First-principles data

| Compound | Symmetry | System | Theory | Distance from the O atom to its nearest neighbour, Al (charge +1) [Å] | Displacement of the O atom from the lattice site (charge +1) [Å] | Distance from the O atom to its nearest neighbour, Al (charge -1) [Å] | Displacement of the O atom from the lattice site (charge -1) [Å] |
|---|---|---|---|---|---|---|---|
| Al4Sb3As | P-43m | O_Sb, ordered alloy | HSE06 hybrid DFT | 1.92 | 0.67 | 1.74 | 1.16 |